Calculated properties

| Crystal | Space group | System | Theory | Remark | Result |
|---|---|---|---|---|---|
| ScIn₂AlO₆ | R3, #146 | - | WC | doubtful | direction-averaged hole mass m_h (harmonic mean) 2.241 mₑ |
| Al₃P₂As | Cm, #8 | - | PBE | - | direction-averaged hole mass m_h (harmonic mean) 0.305 mₑ; energy relative to the Imm2 ordering 1.862 meV per atom |
| Cd2Zn3S4Se | R3m | -3.6% biaxial strain in the (0001) plane | PBE | - | direction-averaged hole mass m_h (harmonic mean) 0.308 mₑ; energy relative to the unstrained structure 21.15 meV per atom; average in-plane normal stress (+ tensile, − compressive) -4.187 GPa |
| ZnGeO₂ | P4/nmm, #129 | - | vdW-DF-cx | - | direction-averaged hole mass m_h (harmonic mean) 0.934 mₑ |